Calculated properties

* rhombohedral Tl3BaCdTa3O14 [R-3m, No. 166]: r2SCAN+rVV10 calculated density 9.17 g cm⁻³, cohesive energy 5.69 eV atom⁻¹
* tetragonal iridium tantalum oxide IrTaO4 [I4_1md, No. 109]: DFT-HSE06 calculated lowest direct bandgap 2.52 eV, calculated Eg (with SOC) 2.35 eV
* orthorhombic zirconium tungsten silicide ZrWSi(001) surface [Pnma, No. 62]: DFT-r2SCAN surface energy γ 2.6 J/m²
* cubic titanium iridium aluminum oxide Ti3Ir2AlO [Fd-3m, No. 227]: DFT-PBEsol average volume per atom 13 Å³/atom
* tetragonal iron aluminum boride Fe2AlB2 [P4/mbm, No. 127], double counting: fixed, kelvin: 600: r2SCAN+DMFT at 600 K with a fixed double counting magnetic-ion contribution to the states at the poorer edge of the DMFT gap (0 if there is no gap or a wide band sets it) 0.00 %
* BeAl2O4 [Pnma], (201) surface: DFT-r2SCAN surface energy γ 2.0 J/m²
* SrCaBe(SO4)F4 [I-4m2]: r2SCAN+rVV10 average volume per atom 13 Å³/atom
* CaLuAlO4 [Pnma], (210) surface: DFT-r2SCAN (remark: perhaps lowered by a distortion) surface energy γ 1.5 J/m²
* orthorhombic tin telluride SnTe [Ama2, No. 40], elements: metals: r2SCAN+rVV10 (remark: another defect is cheaper) lowest antisite pair formation energy 2.00 eV
* trigonal Sc-Mg compound ScMg2 [P-3m1, No. 164]: DFT-r2SCAN calculated density 2.19 g cm⁻³, signed distance to the hull of all other phases (positive above) 37 meV per atom, DOS at EF 0.69 per eV per atom
* tetragonal barium niobium oxide Ba2Nb4O7 [P4/mmm, No. 123]: DFT-r2SCAN formation energy per atom -2.7 eV atom⁻¹
* rhombohedral potassium zinc tungsten oxide K4Zn5W6O25 [R3, No. 146]: DFT-r2SCAN formation energy per atom -2.1 eV atom⁻¹